First-principles data

crystal & symmetry & method & density [g/cm³] & mean distance to the nearest neighbour [Å] & lattice constant a [Å] & lattice constant c [Å] & mean distance from the Nb site to its 6 nearest neighbours [Å] \\
\hline
CuNb & P6$_{3}$/mmc & DFT-r2SCAN & 7.960 & 2.469 & 4.011 & 4.684 & 2.595 \\